Simulation summary

- heavily doped AlAs (F-43m) with 3.12% substitution of As by C ([C] = 6.8×10²⁰ cm⁻³), non-SOC calculation, ordered array of neutral impurities, host at its undoped r2SCAN lattice constants: r²SCAN (remark: not checked against measurements) Fermi level depth below the valence band maximum (undoped host, rigid-band approximation, same hole concentration) 0.144 eV, D(E_F) for rigid bands of the pure host at matched hole density 7e+21 per eV per cm³
- clean β-Ga2O3(010) slab, ordered monolayer of the phosphonic acid C6H7O3P (R-PO(OH)2 → RPO3H* + H*, R = phenyl, H* on a surface anion), surface density 2.91 molecules per nm², 2 in each cell: rev-vdW-DF2 (remark: this kind of calculation missed its lab check; protons moved, so the layer isn't quite the equation's product; includes a rearrangement of the surface) adlayer thickness from the outermost atom of the uncoated surface to that of the adsorbates, disregarding hydrogen 5.8 Å